1. methylated amorphous SiO2 with 2.8 × 10¹⁴ Si-CH3/cm² and 1.4 × 10¹⁴ OH/cm² (SiOCH model), reaction O-[C3H9Si]* + AlH3(NMe3) → O-AlH2(NMe3)* + [C3H9Si]H (AlH3(NMe3) = trihydrido(trimethylamine)aluminium) at a full inhibitor layer of (dimethylamino)trimethylsilane (bound by SiMe3(NMe2) + H* → SiC3H9* + C2H7N; 0.7 per nm²), 1.45 nm² cell: optB88-vdW//r2SCAN+rVV10 (remark: not checked against measurements; an unconfirmed saddle; one patch of a glass that a learned potential made; the slab may have a lower form) apparent activation energy relative to the separated reactants 0.13 eV, ΔE‡ (from the adsorbed state) 0.83 eV
2. clean W(110) surface, reaction [C6H5N]H* + Hf(NMe2)4 → [C6H5N]Hf(NMe2)3* + HNMe2 (Hf(NMe2)4 = tetrakis(dimethylamido)hafnium) at a full inhibitor layer of aniline (bound by aniline → C6H6N* + ½ H2; 2.7 per nm²), 1.48 nm² cell: r2SCAN+rVV10 (remark: not checked against measurements) apparent activation energy relative to the separated reactants -0.02 eV, ΔE‡ (from the adsorbed state) 0.95 eV, adsorbed-product state energy with respect to the isolated reactants -1.01 eV, energy of the separated products relative to the separated reactants -0.62 eV
3. amorphous HfO2 surface bearing 6.7 OH groups per nm², reaction O-H* + Hf(MeCp)2Me(OMe) → O-Hf(MeCp)2Me* + MeOH (Hf(MeCp)2Me(OMe) = methoxo(methyl)bis(methylcyclopentadienyl)hafnium) at a full inhibitor layer of ethanol (bound by EtOH + OH* → C2H5O* + H2O; 5.9 per nm²), 1.19 nm² cell: rev-vdW-DF2//r2SCAN+rVV10 (remark: not checked against measurements; a surface atom is drawn up, over an unknown barrier; an unconfirmed saddle; one patch of a glass that a learned potential made) apparent activation energy relative to the separated reactants 2.06 eV, ΔE‡ (from the adsorbed state) 2.78 eV, ΔETS = ETS(with inhibitor) − ETS(without inhibitor), best site on each surface 2.55 eV
4. bare cubic TaN(100), distorted, reaction MoCl5 → MoCl4* + Cl* at a full inhibitor layer of 3-hexyne (bound by hexyne → C6H9* + ½ H2; 3.2 per nm²), 1.54 nm² cell: rev-vdW-DF2//r2SCAN+rVV10 (remark: not checked against measurements; from a constrained structure, not a true saddle; its electronic state is in doubt; the ideal slab's distortion is peculiar to this cell; the inhibitors move aside, over an unknown barrier; the top may be a constrained point on the way into the layer) apparent activation energy relative to the separated reactants 0.69 eV, ΔETS = ETS(with inhibitor) − ETS(without inhibitor), best site on each surface 7.27 eV
5. clean (100) surface of TiN, reaction C6H13S* + H2 → HexSH + H* at a full inhibitor layer of hexanethiol (bound by HexSH → C6H13S* + ½ H2; 5.6 per nm²), 1.78 nm² cell: r2SCAN+rVV10 (remark: this method missed its lab check on layers' densities and losses; a higher saddle may lie on the way) apparent activation energy relative to the separated reactants 1.14 eV, largest local barrier along the path, from an on-path minimum 0.74 eV
6. hydroxylated (0001) face of hexagonal La2O3 at an areal OH density of 10.0 nm⁻², reaction O-H* + Ru(EtCp)2 → O-Ru(EtCp)* + EtCpH (Ru(EtCp)2 = bis(ethylcyclopentadienyl)ruthenium) at a full inhibitor layer of butanethiol (bound by BuSH + OH* → C4H9S* + H2O; 5.8 per nm²), less one molecule per cell,, 1.20 nm² cell: HSE06-D3(BJ)//r2SCAN+rVV10 (remark: not checked against measurements; from a constrained structure, not a true saddle; the slab has a lower form; the surface has many forms, and lower ones may exist) apparent activation energy relative to the separated reactants 6.40 eV, ΔE‡ (from the adsorbed state) 7.20 eV, ΔETS = ETS(with inhibitor) − ETS(without inhibitor), best site on each surface 5.08 eV
7. bare Cu(111), reaction Ru(EtCp)2 → C14H17Ru* + H* (by C-H scission; Ru(EtCp)2 = bis(ethylcyclopentadienyl)ruthenium) at a full inhibitor layer of octylphosphonic acid (bound by OctPO3H2 → PC8H18O3* + ½ H2; 5.4 per nm²), less one molecule per cell,, 1.48 nm² cell: optB88-vdW//r2SCAN+rVV10 (remark: not checked against measurements; from a constrained structure, not a true saddle; the inhibitors move aside, over an unknown barrier; the reference layer relaxed to a lower form) apparent activation energy relative to the separated reactants 3.13 eV, ΔE‡ (from the adsorbed state) 3.78 eV, ΔETS = ETS(with inhibitor) − ETS(without inhibitor), best site on each surface 2.95 eV
8. amorphous Si3N4 with 4.3 NH2 and 4.3 NH per nm², carrying the product of RuCpEt(CO)2 → RuC9H10O2* (with new covalent bonds), reaction Ru(C5H5)Et(CO)2* + H2 → RuH(C5H5)(CO)2* + C2H6, 1.16 nm² cell: rev-vdW-DF2//r2SCAN+rVV10 (remark: not checked against measurements; a higher saddle may lie on the way; an approximate top, which may be no true saddle; its edge-sharing tetrahedra may be unusually reactive; one patch of a glass that a learned potential made; the reference surface relaxed to a lower form; the slab has a lower form) apparent activation energy relative to the separated reactants 1.79 eV
9. OH-covered wurtzite CoO(0001) (5.7 bridging OH/nm²) as a model for the native oxide on Co, reaction Ru(PhEt)(Et-chd) → Ru(PhEt)* + Et-chd (Ru(PhEt)(Et-chd) = (1-ethyl-1,4-cyclohexadiene)(ethylbenzene)ruthenium), 1.40 nm² cell: r2SCAN+rVV10 (remark: this method missed its lab check on barriers; a lower path may exist) apparent activation energy relative to the separated reactants 0.24 eV
10. clean Ru(0001) surface, reaction Ru(tmm)(CO)3 → Ru(tmm)(CO)2* + CO* (Ru(tmm)(CO)3 = tricarbonyl(trimethylenemethane)ruthenium) at a full inhibitor layer of acetone (bound by acetone → C3H5O* + ½ H2; 4.4 per nm²), less one molecule per cell,, 1.57 nm² cell: r2SCAN+rVV10 (remark: not checked against measurements; a lower path may exist; from a constrained structure, not a true saddle; the inhibitors move aside, over an unknown barrier; the top may be a constrained point on the way into the layer) apparent activation energy relative to the separated reactants -0.03 eV, ΔETS = ETS(with inhibitor) − ETS(without inhibitor), best site on each surface 3.91 eV
11. bare C54-TiSi2(001), reaction Ru(EtCp)(dmpd) → Ru(EtCp)* + dmpd* (Ru(EtCp)(dmpd) = (2,4-dimethylpentadienyl)(ethylcyclopentadienyl)ruthenium), 1.57 nm² cell: optB88-vdW//r2SCAN+rVV10 (remark: r2SCAN+rVV10 missed its lab check on barriers; a higher saddle may lie on the way; the saddle may be that of another motion; the slab has a lower form) apparent activation energy relative to the separated reactants -2.22 eV
12. amorphous Al2O3 surface bearing 7.2 OH groups per nm², reaction O-H* + MoO2(acac)2 → O-MoO2(acac)* + Hacac (MoO2(acac)2 = bis(acetylacetonato)dioxomolybdenum) at a full inhibitor layer of aniline (bound by aniline + OH* → C6H6N* + H2O; 4.5 per nm²), 1.11 nm² cell: HSE06-D3(BJ)//r2SCAN+rVV10 (remark: not checked against measurements; a surface atom is drawn up, over an unknown barrier; from a constrained structure, not a true saddle; one patch of a glass that a learned potential made; the slab has a lower form) apparent activation energy relative to the separated reactants 4.70 eV
13. Si0.5Ge0.5(100), with OH on each dimer's Si and H on its Ge, on alternate sides of the row, reaction O-[C3H9Si]* + MoO2Cl2 → O-MoOCl2(O[C3H9Si])* at a full inhibitor layer of (dimethylamino)trimethylsilane (bound by SiMe3(NMe2) + H* → SiC3H9* + C2H7N; 3.3 per nm²), less one molecule per cell,, 1.22 nm² cell: HSE06-D3(BJ)//r2SCAN+rVV10 (remark: not checked against measurements; one random arrangement of the alloy) apparent activation energy relative to the separated reactants 0.94 eV, ΔE‡ (from the adsorbed state) 1.89 eV, adsorbed-product state energy with respect to the isolated reactants -0.33 eV